Task: estimate the r²SCAN result for Mn3Fe9CoNi2 (space group Cm).
Answer: magnetic moment per atom 2.62 μB per atom

Task: estimate the PBEsol result for Mn substituting for Ir (site 1 of 2) in RuIr2Co (space group I-4m2) (1 in 16) (remark: doubtful).
Answer: mean density of states in a window of roughly ±0.4 eV centred on EF 1.229 states/eV per atom, spin polarisation near the Fermi level 0.38 %, total spin magnetic moment of the cell 1.488 μ_B and largest atomic spin magnetic moment 1.901 μ_B

Q: What does PBEsol give for a neutral tin vacancy in SnAl2O5 (space group Cmcm, #63) (48-atom supercell) (remark: doubtful: two programs disagree under PBEsol)?
A: The total spin magnetic moment of the cell is 4 μ_B and the largest atomic spin magnetic moment is 0.783 μ_B.

Task: estimate the PBEsol result for V2CO (space group Cmcm, #63).
Answer: mean density of states in a window of roughly ±0.4 eV centred on EF 0.678 states/eV per atom

Task: estimate the HSE06 result for an arsenic dopant on a sulfur site (site 2 of 2) in ordered CdS0.75Te0.25 (space group P-4m2, #115) (1 out of 12) (remark: doubtful: the run may have ended in a false, metastable or unconverged electronic or spin state).
Answer: calculated largest spacing between adjacent energy levels near the Fermi level 1.296 eV and calculated HOMO-LUMO energy gap ΔEHL 0.000 eV

Q: What does PBEsol give for NbTa10 (space group C2/m, #12)?
A: The minimum optical phonon frequency ω_min at the Γ point (imaginary modes negative) is 74.32 cm^-1.

Task: estimate the PET-OMAD-S (machine-learned potential) result for Zn6HfSc2 (space group P6/mmm, #191).
Answer: minimum optical phonon frequency ω_min at the Γ point (imaginary modes negative) 91.96 cm^-1

Task: estimate the BEEF-vdW result for LuSc3Ni2Ga2 (space group I4mm) (remark: doubtful: it includes the strain energy of another functional's geometry).
Answer: formation energy from the elements -0.54 eV per atom

Q: What does PET-OMAD-S (machine-learned potential) give for BiCdK (space group P4/nmm, #129)?
A: The average volume per atom is 32.8 Å³ per atom.

Task: estimate the SevenNet-0 (machine-learned potential) result for a silicon dopant on a germanium site in Al2BaGe2 (space group I4/mmm, #139) (1 out of 10) (remark: doubtful: it relaxed to a cell whose proportions differ from the given one's by over 8%).
Answer: substitutional energy 0.19 eV

Task: estimate the r²SCAN result for neutral sodium on the tin site (3-fold site) in Sn2NaKCl6 (space group R3, #146) (30-atom supercell) (remark: doubtful: the moment doesn't fit the electron count, so bands are partly filled on this k-mesh).
Answer: total spin magnetic moment of the cell 0.556 μ_B and largest atomic spin magnetic moment 0.151 μ_B

Task: estimate the HSE06 result for AlZnCuCa(11-20) surface (space group R3m, #160) (slab thickness = 6.4 Å).
Answer: work function Φ 3.95 eV

Task: estimate the PBEsol result for a chromium dopant on an iron site in Au2Pd5Fe (space group I4/mmm, #139) (1 out of 4).
Answer: mean density of states in a window of roughly ±0.4 eV centred on EF 1.061 states/eV per atom, spin polarisation near the Fermi level -15.27 % and largest atomic spin magnetic moment 3.393 μ_B

Task: estimate the r²SCAN result for Au6Pd2Cr(100) surface (space group C2/m, #12) (slab thickness = 11.5 Å) (remark: not the ground state).
Answer: γ_surf 1.11 J/m^2

Task: estimate the MACE-MPA-0 (machine-learned potential) result for an aluminum dopant on a platinum site in Ga4Pt2Ca3 (space group C2/m, #12) (1 out of 6).
Answer: substitutional energy 1.46 eV

Q: What does MS0 give for AlRu2Nb (space group Fm-3m, #225)?
A: The mean density of states in a window of roughly ±0.4 eV centred on EF is 0.063 states/eV per atom.

Task: estimate the r2SCAN+SOC result for NbTaTi2C4 (space group I4/mmm, #139).
Answer: mean density of states in a window of roughly ±0.4 eV centred on EF 0.284 states/eV per atom

Task: estimate the HSE06 result for a ruthenium dopant on a zinc site in LiNbO3-type TiZnO3 (space group R3c, #161) (1 out of 8) (remark: doubtful: it includes the strain energy of another functional's geometry).
Answer: substitutional energy 1.90 eV

Task: estimate the rev-vdW-DF2 result for a selenium dopant on a tellurium site (site 1 of 4) in MoTiTe4 (space group P-3m1, #164) (1 out of 24).
Answer: substitutional energy -0.72 eV

Task: estimate the r²SCAN result for Hg2CdSe2Te (space group Cmc21, #36) (remark: doubtful: the gap is so narrow that the bands may be crossed or inverted).
Answer: calculated minimum direct band gap 0.036 eV

Q: What does PBEsol give for Cu3Ni4Co (space group P2/m, #10)?
A: The cell parameter a is 4.297 angstrom, the unit-cell parameter b is 2.460 angstrom and the c lattice constant is 8.110 angstrom.

Task: estimate the r2SCAN+D3(BJ) result for an atomically thin sheet of Sb2SeTe2 (space group P2/m, #10) (3L).
Answer: conduction band minimum below the vacuum level 4.50 eV

Task: estimate the PBEsol result for Al5NiCo2Ru2 (space group Amm2, #38).
Answer: formation energy from the elements -0.65 eV per atom

Task: estimate the LDA result for Re substituting for Hg in cinnabar (HgS) (space group P3221) (1 in 12).
Answer: total spin magnetic moment of the cell 1 μ_B and largest atomic spin magnetic moment 0.524 μ_B